Simulation summary

Calculations on an O_As-Va_Ga pair in zinc-blende GaAs (N↑ − N↓ equivalent to 1 μB at q = -1 and 0 μB at q = -2) with HISS (remark: from an extrapolated curve; such barriers missed their lab check, and real ones can be far lower) yield a classical e⁻ capture barrier (CCD curve crossing, q_initial = -1) of 0.29 eV.
Calculations on the reaction Si2H6* → SiH3SiH2* + H* on Ru/Si-terminated CsCl-type RuSi(110) precovered with 6.2 CO per nm² (0.97 nm² cell) with harmonic transition-state theory on RPBE//rev-vdW-DF2 (remark: the saddle has no imaginary mode on a rigid slab; any barrier to entering the layer is left out) yield a common logarithm of the reaction probability per surface collision from the gas phase at 300 °C, layer blocking not included of -13.5.
Calculations on polar orthorhombic (Pca21) Hf0.5Zr0.5O2 with La on 6.25% of the cation sites, Y on 6.25% of the cation sites and compensating vacancies on 3.12% of the O sites (stress-free, one quasi-random Hf14Zr14La2Y2O62 cell, single domain, axis 1 the long one and 3 along the polarization as counted from fluorite) with r2SCAN+rVV10 (remark: not checked against measurements) yield a stiffness tensor element c44 of 75 GPa, a stiffness tensor element c55 of 67 GPa and a stiffness tensor element c66 of 97 GPa.
With HSE06 ΔSCF on r2SCAN geometries, we obtain for an O atom (of a hydroxyl; neighbours Zn at 2.07 Å (which has 5 O), In at 2.25 Å (6 O), In at 2.31 Å (6 O); H at 0.969 Å; 0.97 Å from the defect) at interstitial H (charge -1; as a hydroxyl; nearest metals Zn at 2.4 Å, In at 2.5 Å, Zn at 2.7 Å, In at 2.8 Å and In at 3.0 Å) in amorphous In-Ga-Zn oxide (In:Ga:Zn = 4:1:1) (remark: a learned potential made the glass; it may ionize in a larger cell; metals trap two of the electrons, and in HSE06 such forms are almost never as stable as charge +1; without the cell's charged background, about 0.2 eV higher per unit of positive charge) a XPS chemical shift ΔEb of the O 1s level relative to its mean in the defect-free film of 1.17 eV.
Calculations on a Si atom (bonded to 3 N at 1.79 to 2.07 Å; 3.5 Å from the defect's centre; 6.2 Å into the amorphous Si3N4 from the other interface) at an N vacancy (charge -3; 4.6 Å into the amorphous Si3N4 from the interface) in a stack of SiO2 on Si3N4 with r2SCAN ΔSCF on HSE06 geometries (remark: atoms' shifts narrowly missed their lab check; one small model of the interface; atoms move off their sites; the frozen core made Si's shifts 12% too large in test molecules; not converged with the cell's size) yield a Si 2p chemical shift from the average binding energy in the bulk-like region of the amorphous Si3N4 in the absence of the defect of -3.24 eV.
With rev-vdW-DF2, we obtain for an ordered monolayer of the carboxylic acid C9H18O2 (R-COOH → RCOO* + ½ H2, R = octyl) on theta-TaN(0001) terminated by Ta (4.48 molecules per square nanometre, with 1 in the computational cell) (remark: not checked against measurements) a work function of the bare surface of 5.31 eV.
With rev-vdW-DF2, we obtain for the reaction Ti(CH3)2Cp2(g) + 1/3 Si3H8(g) → TiSi(s) + 16/7 CpH(g) + 4/3 H2(g) + 4/7 CH4(g) (remark: this method missed its lab check, putting depositions too far uphill) a reaction energy from total electronic energies of 0.45 eV, a ΔrG at 200 °C, pi = 1 bar for every gas of -1.44 eV, a ΔrG at 300 °C, pi = 1 bar for every gas of -1.81 eV and a ΔrG at 400 °C, pi = 1 bar for every gas of -2.16 eV.
Calculations on Si migration in bulk Ru with DFT (PBEsol) (remark: the same calculation in r2SCAN missed its lab check) yield a Q (formation + migration) of 4.62 eV.
Calculations on the etch step *PtF5 + *F → PtF6(g) (the Pt is an adatom, and takes F from the terrace) on Pt(111) with 3.7 F per nm² on its terrace (1.07 nm² cell) with rev-vdW-DF2//r2SCAN+rVV10 (remark: not checked against measurements; its electronic state is in doubt; the open-shell product is less sure) yield a reaction energy to the separated products of 2.70 eV and a ΔE_des of the volatile product from its most stable adsorbed configuration located of 2.67 eV.
Calculations on an O_P-H_i pair in zinc-blende GaP (charge +1, spin 1/2, about Cs symmetry, nucleus: P with 4 Ga at 2.35 to 2.36 Å, 5.82 Å from the atom with the most spin, mean of 2 alike) with DD-PBE0 on HSE06 geometries (remark: this charge is never the stable one) yield a net spin within the atom's Voronoi cell of 0.017 electrons.
Calculations on (10-10) cleavage of InN in P63mc (wurtzite phase) with r2SCAN meta-GGA (remark: this method missed its lab check; leaves out plastic flow and lattice trapping) yield a minimum Griffith mode-I fracture toughness over crack-front directions of 0.69 MPa m^0.5 and a mode I critical stress intensity factor from the Griffith criterion, maximized over crack-front directions of 0.70 MPa m^0.5.
With r2SCAN meta-GGA, we obtain for the point defect Sb_La in A-type La2O3 (net spin moment: 0 μB for charge +2, 1 μB for charge +1, metastable defect configuration for charge +2) (remark: one charge is never the lowest (negative U)) a generalised configuration coordinate offset ΔQ between the +2 and +1 charge states of 3.75 amu^½ Å and a ΔR_max between charge states +2 and +1 of 0.31 Å.
Calculations on the B-O pair (interstitial B and interstitial O) in Mo in Im-3m (108-site supercell) with r2SCAN meta-GGA (remark: not checked against measurements; the interaction reaches far, so further shells and periodic images may matter; only an order of magnitude, with no vibrational entropy) yield a log10 of the equilibrium association constant K = [XY]/([X][Y]) in dilute solution at 100 °C (pair and free-solute concentrations per host atom) of 7.4 and a log10 of the equilibrium association constant K = [XY]/([X][Y]) in dilute solution at 400 °C (pair and free-solute concentrations per host atom) of 4.4.
Calculations on a C atom (bonded to 3 H and C; one of 4 alike) of intact adsorbed SiH3(NiPr2) on bare (-111) surface of monoclinic ZrO2 (surface coverage 0.75 nm⁻²) with r2SCAN on r2SCAN+rVV10 geometries yield an initial-state Bader charge of C (no core hole) of -0.01 e, a Q_Bader of C (final state, incl. core-hole charge) of -1.10 e, a gain in QTAIM electron population of the adsorbate due to the core hole (exaggerates the charge transfer) of 0.15 and a spread of initial-state C 1s binding-energy shifts over like sites (maximum minus minimum) of 0.16 eV.
Calculations on a Ga atom (bonded to 5 O at 1.86 to 2.04 Å; 2.8 Å from the defect's centre; 1.0 Å into the amorphous InGa3Zn2O8 from the interface) at interstitial O (charge 0; 0.9 Å into the amorphous InGa3Zn2O8 from the interface) in a stack of Al2O3 on InGa3Zn2O8 (both amorphous) with r2SCAN ΔSCF on HSE06 geometries (remark: atoms' shifts narrowly missed their lab check; one small model of the interface) yield a Ga 2p chemical shift from the average binding energy in the bulk-like region of the amorphous InGa3Zn2O8 in the absence of the defect of 0.35 eV.
Calculations on an O atom (bonded to 2 In, 1 Ga and 1 Zn at 1.87 to 2.21 Å) in amorphous indium gallium zinc oxide with an atomic ratio of In:Ga:Zn = 2:1:3 (quenched sample no. 3, free of defects) with r2SCAN meta-GGA (remark: such values missed their lab check; a learned potential made the glass; the sign means little, as η is near 1) yield a ¹⁷O quadrupolar coupling constant C_Q of 1.70 MHz and an asymmetry parameter of the nuclear quadrupole interaction of 0.93.